Computed values

Crystal & Case & Functional & Remark & Result \\
\hline
dication [In(NH$_3$)$_2$(OH)(H$_2$O)$_3$]²⁺ in water & distorted octahedral, S = 0 & ωB97M-V/SMD//B3LYP-D4 with no outer waters & - & HOMO energy -10.753 eV; LUMO energy (may be a diffuse state) 0.030 eV; continuum solvation energy -947.0 kJ/mol; dipole moment (about the center of mass) 9.48 D \\
[GeCl$_2$(OH)$_3$]⁻ anion in water & TBP geometry, singlet & ωB97M-V/SMD//B3LYP-D4 with no outer waters & - & HOMO energy -10.202 eV; LUMO energy (may be a diffuse state) 0.520 eV; continuum solvation energy -221.3 kJ/mol; dipole moment (about the center of mass) 2.37 D \\
dication [Pt(C$_6$H$_5$N$_3$)(H$_2$O)$_3$]²⁺ in water & square planar, singlet, ligand bound by 1 ring N, protonated at ring N; ligand, in any protonation state: benzotriazole & ωB97M-V/SMD//B3LYP-D4 with no outer waters & - & HOMO energy -9.407 eV; LUMO energy (may be a diffuse state) -0.011 eV; continuum solvation energy -825.8 kJ/mol; dipole moment (about the center of mass) 5.41 D \\
[WF$_7$]⁻ anion in water & capped octahedral, singlet & ωB97M-V/SMD//B3LYP-D4 with no outer waters & - & HOMO energy -13.005 eV; LUMO energy (may be a diffuse state) -1.144 eV; continuum solvation energy -195.2 kJ/mol; dipole moment (about the center of mass) 1.44 D \\
aqueous [Cu(C$_6$H$_6$O$_7$)(H$_2$O)$_3$] complex & octahedral, doublet, ligand bound by 1 alcohol OH and 2 carboxyl O, protonated at carboxyl O and coordinated alcohol O; ligand, in any protonation state: citrate & ωB97M-V/SMD//B3LYP-D4 with no outer waters & - & HOMO energy -9.800 eV; LUMO energy (may be a diffuse state) -0.448 eV; continuum solvation energy -249.8 kJ/mol; dipole moment 17.80 D \\
[In(C$_3$H$_3$NS)(H$_2$O)$_5$]3+ in water & octahedral, singlet, ligand bound by 1 ring N; ligand, in any protonation state: thiazole & ωB97M-V/SMD//B3LYP-D4 with no outer waters & - & HOMO energy -10.181 eV; LUMO energy (may be a diffuse state) -0.151 eV; continuum solvation energy -1802.0 kJ/mol; dipole moment (about the center of mass) 14.84 D \\
dication [Ru(C$_6$H$_5$O)(H$_2$O)$_5$]²⁺ in water & octahedral, doublet, ligand bound by 1 phenolic O; ligand, in any protonation state: phenolate & ωB97M-V/SMD//B3LYP-D4 with no outer waters & - & HOMO energy -8.736 eV; LUMO energy (may be a diffuse state) -1.096 eV; continuum solvation energy -914.2 kJ/mol; dipole moment (about the center of mass) 16.23 D \\
aqueous species Mg(C$_2$H$_4$O$_7$P$_2$)(H$_2$O)$_4$²⁻ & octahedral, singlet, ligand bound by 2 phosphoryl O, protonated at alcohol O; ligand, in any protonation state: 1-hydroxyethane-1,1-diphosphonate & ωB97M-V/SMD//B3LYP-D4 with no outer waters & - & HOMO energy -9.028 eV; LUMO energy (may be a diffuse state) 0.613 eV; continuum solvation energy -1091.2 kJ/mol; dipole moment (about the center of mass) 27.52 D \\
aqueous [Co(OH)$_2$(H$_2$O)$_4$] complex & octahedral coordination, spin quartet & ωB97M-V/SMD//B3LYP-D4 with no outer waters & - & HOMO energy -8.922 eV; LUMO energy (may be a diffuse state) 0.554 eV; continuum solvation energy -177.4 kJ/mol; dipole moment 0.12 D \\
[SbF$_4$(OH)$_2$]⁻ anion in water & octahedral, S = 0 & ωB97M-V/SMD//B3LYP-D4 with no outer waters & - & HOMO energy -11.593 eV; LUMO energy (may be a diffuse state) 0.072 eV; continuum solvation energy -249.1 kJ/mol; dipole moment (about the center of mass) 5.42 D \\
dication [ScCl(H$_2$O)$_7$]²⁺ in water & square antiprismatic, singlet & ωB97M-V/SMD//B3LYP-D4 with no outer waters & - & HOMO energy -10.399 eV; LUMO energy (may be a diffuse state) 0.314 eV; continuum solvation energy -930.1 kJ/mol; dipole moment (about the center of mass) 12.52 D \\
[Fe(C$_3$H$_4$N$_2$)(OH)(H$_2$O)$_4$]+ (solvent: water) & octahedral, quintet, ligand bound by 1 ring N, protonated at ring N; ligand, in any protonation state: pyrazole & ωB97M-V/SMD//B3LYP-D4 with no outer waters & - & HOMO energy -8.143 eV; LUMO energy (may be a diffuse state) 0.482 eV; continuum solvation energy -300.5 kJ/mol; dipole moment (about the center of mass) 7.58 D \\
aqueous [CoF$_2$(OH)(H$_2$O)$_3$] complex & octahedral, S = 0 & ωB97M-V/SMD//B3LYP-D4 with no outer waters & a closed shell was kept, though an open one is lower & HOMO energy -10.213 eV; LUMO energy (may be a diffuse state) 0.158 eV; continuum solvation energy -151.5 kJ/mol; dipole moment 6.07 D \\
[Cu(C$_2$H$_4$N$_4$)(OH)(H$_2$O)$_3$]+ (solvent: water) & square pyramidal, doublet, ligand bound by 1 ring N, protonated at ring N; ligand, in any protonation state: 3-amino-1,2,4-triazole & ωB97M-V/SMD//B3LYP-D4 with no outer waters & - & HOMO energy -8.947 eV; LUMO energy (may be a diffuse state) -0.278 eV; continuum solvation energy -290.0 kJ/mol; dipole moment (about the center of mass) 4.81 D \\
aqueous [ScF4(H2O)2]⁻ & octahedral, singlet & ωB97M-V/SMD//B3LYP-D4 with no outer waters & - & HOMO energy -11.792 eV; LUMO energy (may be a diffuse state) 0.689 eV; continuum solvation energy -372.6 kJ/mol; dipole moment (about the center of mass) 14.09 D \\
aqueous [BiCl(OH)(H2O)4]⁺ & pentagonal pyramidal, singlet & ωB97M-V/SMD//B3LYP-D4 with no outer waters & - & HOMO energy -10.377 eV; LUMO energy (may be a diffuse state) 0.531 eV; continuum solvation energy -366.1 kJ/mol; dipole moment (about the center of mass) 12.94 D \\